According to HSE03, NiAgCu₃ (space group R3m) has a calculated E_gap of 0.00 eV.

According to DFT-HSE06, ordered Hf₀.₅Ti₀.₅N (space group Pmma) has a density of states N(E) averaged over approximately EF ± 0.2 eV of 0.225 states/eV per atom.

At the DFT-r2SCAN level, Fe₄Al₃ (space group I4/mmm) shows a unit-cell edge length a of 3.029 angstrom, a cell parameter along the c axis of 19.41 angstrom, a theoretical density of 5.677 g/cm3, a ⟨dNN⟩ of 2.504 angstrom, a distance from iron to the closest atom in its first coordination shell of 2.474 angstrom and a longest Fe bond length in the first coordination shell of 3.056 angstrom.

According to DFT-r2SCAN, BeCd₂ZnTe₄ (space group I4̄) has a hole effective mass (harmonic mean over directions) of 0.257 mₑ.

At the DFT (LDA) level, ScInW2O8 (space group P-3m1) (remark: doubtful) shows a hole effective mass (harmonic mean over directions) of 1.650 mₑ.

At the PET-OMAD-S (machine-learned potential) level, NbCuNi6 (space group Cmmm) shows a wavenumber of the lowest-lying optical phonon at the Brillouin zone centre (negative if imaginary) of 109.6 1/cm.

At the rVV10 level, InGaTe3 (space group P21/m) shows a cell volume per atom of 34.7 Å3/atom.

According to PBEsol+DMFT, RhIn (space group P6₃/mmc) has a largest lasting magnetic moment of any d shell in the paramagnetic regime of 0.058 μ_B, a maximum equal-time d-shell moment of 1.118 μ_B and a QP mass enhancement of 1.127.

According to revPBE0, MgLu₂GeO₆ (space group R3) (+1.2% biaxial strain in the (0001) plane) has a calculated lowest direct bandgap of 6.631 eV.

At the DFT-PBEsol level, RbMgCsF4 (space group I4mm) shows a cell volume per atom of 17.3 Å3/atom.

At the DFT (LDA) level, Cd2AsI (space group I-42d) shows a CBM effective mass of 0.06 mₑ.

According to DFT (LDA), CaGa₂O₄ (space group Fd3̄m) has a formation energy per atom of -2.54 eV atom⁻¹.

At the DFT-HSE06 level, SrAuF₅ (space group P1̄) shows a calculated E_gap of 4.42 eV.

According to r²SCAN-L, LiAg₂Si (space group Fm3̄m) has a formation energy per atom of -0.03 eV atom⁻¹.

According to DFT-r2SCAN, KLiMgTe₂ (space group Cm) has an εs of 7.5.

According to r²SCAN+D4, Ga2B3As3Sb2 (space group Imm2) has a formation energy per atom of 0.06 eV atom⁻¹.

At the DFT-r2SCAN level, Hf₂InN (space group R3̄m) shows a cell volume per atom of 16.8 Å3/atom.

At the WC level, SrLaPd₆Au₄ (space group Immm) shows a density of states N(E) averaged over approximately EF ± 0.4 eV of 0.465 states/eV per atom.

At the DFT-PBEsol level, Ta₂VN₃ (space group P6̄2c) shows a bulk modulus K of 314 GPa.

At the BEEF-vdW level, CaPd₂AsP₃ (space group Imm2) (+1.2% biaxial strain in the (001) plane) shows a wavenumber of the lowest-lying optical phonon at the Brillouin zone centre (negative if imaginary) of 37.31 1/cm.

According to DFT-HSE06, HfAgZn₂ (space group Fm3̄m) (remark: without LO-TO splitting) has a top zone-centre optical mode of 184 1/cm.

At the DFT-r2SCAN level, chalcopyrite MgSiP2 (space group I-42d) (at 1.5 GPa) shows a (V − V0)/V0 of -1.817 %.

According to DFT-HSE06, SiC (space group I2₁2₁2₁) has a calculated E_gap of 0.16 eV. When SiC (2H) is measured, the band gap is 3.33 eV (low temperature).

At the DFT-r2SCAN level, ordered Cd₀.₄Zn₀.₆Se (space group R3m) shows a cell volume per atom of 25.1 Å3/atom.